Simulation summary

Calculations on gaseous RuCl3Br (name: bromotrichlororuthenium) with ωB97X-D3(BJ) (remark: a ground state's spin is unsure) yield a r(Ru-Cl) (center to ligand) of 2.162 angstrom, a r(Ru-Br) of 2.299 angstrom, a ∠Br–Ru–Cl of 108 ° and a Cl-Ru-Cl bond angle of 111 °.
Calculations on Zr₂Cu (C2/m) (r2SCAN-relaxed structure, b < c < a) with r2SCAN + SOC + Boltzmann transport with a constant mean free path (remark: not checked against measurements) yield a relative resistivity change in a transverse magnetic field (orbital effect, averaged over three axes, B times mean free path of 100 T nm) of 1.8 %, a relative resistivity change in a transverse magnetic field (orbital effect, averaged over three axes, B times mean free path of 1000 T nm) of 50 %, an orbital Δρ∥/ρ0 averaged over three axes at Bℓ = 100 T·nm of 1.1 % and an orbital Δρ∥/ρ0 averaged over three axes at Bℓ = 1000 T·nm of 26 %.
With r2SCAN, we obtain for Mo (Im-3m) (in compression along [110], other stresses relaxed) a Young's modulus E in the linear elastic regime of 295 GPa.
With r2SCAN on r2SCAN+rVV10 geometries, we obtain for a surface Ir atom (bonded to 9 Ir, and to Cl of the adsorbate; level with the adsorbate-free surface's top heavy atom; one of 2 alike) beside intact adsorbed BCl3 on Ir(111) (clean surface) (surface coverage 0.98 nm⁻²) (remark: at best metastable, as a reacted form is lower) a ground-state QTAIM charge of Ir of 0.08 e and a final-state partial charge on Ir from Bader analysis, including the charge of the core hole of -0.08 e.
Calculations on a Zn atom (bonded to 4 O; 3.32 Å from the defect) at an O vacancy (charge 0; the missing O was bonded to 1 In and 2 Ga; nearest metals Ga at 1.5 Å, Ga at 1.6 Å, In at 2.7 Å, Zn at 3.3 Å and In at 3.5 Å) in amorphous 1:3:2 indium-gallium-zinc oxide with r2SCAN (remark: such values missed their lab check; a learned potential made the glass) yield a nuclear quadrupole coupling constant C_Q of ⁶⁷Zn of 12.1 MHz and an EFG asymmetry parameter η of 0.70.
With r2SCAN-D4//ωB97X-D3(BJ), we obtain for the fragmentation of an isolated SiCl₃(OH) molecule into SiCl₃⁻ and OH upon electron attachment (remark: not checked against measurements) a thermodynamic threshold (T = 0 K) of 2.58 eV.
Calculations on a surface O atom (bonded to Ru, and to Si of the adsorbate; 0.9 Å above the adsorbate-free surface's top heavy atom) beside reacted SiH3 (split into SiH2 (on O and Ru) and H (on Ru)) on Ru(0001) surface with a 1/4 ML p(2×2) oxygen adlayer in hcp hollow sites (surface coverage 0.99 nm⁻²) with r2SCAN on r2SCAN+rVV10 geometries (remark: other products may be lower) yield a ground-state QTAIM charge of O of -1.31 e and a final-state partial charge on O from Bader analysis, including the charge of the core hole of -0.85 e.
Calculations on an O atom (neighbours Ga at 1.81 Å (which has 3 O), Zn at 1.89 Å (4 O), In at 2.16 Å (6 O); 2.97 Å from the defect) at an O vacancy (charge +1; the missing O was bonded to 1 In, 1 Ga and 2 Zn; nearest metals Ga at 1.8 Å, Zn at 2.1 Å, Zn at 2.5 Å, In at 2.6 Å and Ga at 3.5 Å) in a-InGaZnO₄ (cooling rate 3 K/ps) with r2SCAN (remark: a learned potential made the glass; it may ionize in a larger cell; this form is never the stable one in HSE06) yield a s-like net spin within the atom's PAW radius of 0.005 electrons and an on-site p spin magnetisation within the PAW radius of 0.043 electrons.
With r2SCAN, we obtain for an In atom (bonded to 5 O; 3.92 Å from the defect) at an O vacancy (charge 0; the missing O was bonded to 2 In and 2 Zn; nearest metals In at 2.1 Å, Zn at 2.1 Å, Zn at 2.6 Å, In at 3.2 Å and In at 3.5 Å) in amorphous 4:2:3 indium-gallium-zinc oxide (remark: not checked against measurements; a learned potential made the glass; it may ionize in a larger cell; includes a lasting rearrangement of the glass; with the core hole its sign may differ) an In 1s XPS binding energy shift (initial-state approximation) referenced to the mean of all In sites in the defect-free film of 0.04 eV and an initial-state ΔBE(In 1s) vs. the same atom without the defect of 0.14 eV.
With PBE0-D3(BJ), we obtain for gaseous LaCp3(CO) a molecular dipole of 0.77 D, a HOMO level of -5.92 eV, a calculated HOMO–LUMO gap of 4.21 eV, a ZPE correction to the electronic energy of 675.8 kJ/mol, a standard absolute molar entropy, 298 K of 563 J/(mol K) and a harmonic vibrational frequency of the most intense IR band of 781 cm^-1.
With ωB97M-V//ωB97X-D3(BJ), we obtain for the product complex of the gas-phase ligand exchange Al(CH3CH(CH3)O)(CH3)2 + SiH2Cl2 → Al(CH3CH(CH3)O)(CH3)Cl + SiH2ClCH3 (singlet spin state) (remark: not checked against measurements) a H − H(separated reactants) at 298 K of -122.6 kJ/mol.
With r2SCAN ΔSCF on r2SCAN+rVV10 geometries, we obtain for a Cl atom (in ClMoO2; bonded to Mo) of reacted MoO2Cl2 (split into ClMoO2 (on Ge and Si) and Cl (on Si)) on pristine Si₀.₅Ge₀.₅(100) with buckled dimers in a p(2×2) arrangement (surface coverage 0.82 nm⁻²) (remark: not checked against measurements; one random arrangement of the alloy; other products may be lower) an initial-state component of the Cl 2p3/2 binding energy shift with respect to Cl bound to Mo in gaseous MoO₂Cl₂ of -0.24 eV.
Calculations on gaseous c-C4H2F6 (name: 1,1,2,2,3,3-hexafluorocyclobutane) with r2SCAN-D4//ωB97X-D3(BJ) (remark: not checked against measurements; the ion is at best metastable) yield an adiabatic EA with a considerably stretched optimized anion of -0.03 eV and an anion VDE (highly stretched anion) of 2.62 eV.
Calculations on an In atom (bonded to 6 O; 3.90 Å from the defect) at interstitial H (charge -1; as H on metal; nearest metals Zn at 1.7 Å, In at 2.0 Å, In at 3.0 Å, Zn at 3.1 Å and In at 3.5 Å) in amorphous 5:1:3 indium-gallium-zinc oxide with LAK on r2SCAN geometries (remark: such values missed their lab check, which had only other elements; a learned potential made the glass; usually not the lowest form at this charge) yield a ¹¹⁵In NQCC (C_Q) of -102 MHz.
With transition-state theory on HSE06-D3(BJ)//r2SCAN+rVV10, we obtain for the reaction N-H* + AlMe2(OiPr) → N-AlMe(OiPr)* + CH4 (AlMe2(OiPr) = isopropoxodimethylaluminium) on a-Si₃N₄ slab terminated by NH₂ (4.3 nm⁻²) and NH (4.3 nm⁻²) (surface cell area 1.16 nm², p = 10 Pa) (remark: r2SCAN+rVV10 missed its lab check on sticking probabilities; its edge-sharing tetrahedra may be unusually reactive; one patch of a glass that a learned potential made; the slab has a lower form; with estimated vibrations) a log10 of the net turnover frequency in s⁻¹ at 150 °C, neglecting competing reactions of -2.8, a log10 of the net turnover frequency in s⁻¹ at 250 °C, neglecting competing reactions of 0.2, a log10 of the net turnover frequency in s⁻¹ at 350 °C, neglecting competing reactions of 2.0 and a log10 of the net turnover frequency in s⁻¹ at 450 °C, neglecting competing reactions of 1.6.
Calculations on the reaction O-H* + Mo(MeCp)(CO)2(NO) → O-Mo(CO)2(NO)* + MeCpH (Mo(MeCp)(CO)2(NO) = dicarbonyl(methylcyclopentadienyl)(nitrosyl)molybdenum) on hydroxylated monoclinic ZrO2(-111), with 4.5 bridging OH per nm² (1.33 nm² cell) with rev-vdW-DF2//r2SCAN+rVV10 (remark: not checked against measurements) yield a ΔEr for forming the adsorbed products from the non-interacting reactants of 0.03 eV, a reaction energy from the separated reactants to the separated products of 0.33 eV and a ΔE_des (gaseous product) of 0.30 eV.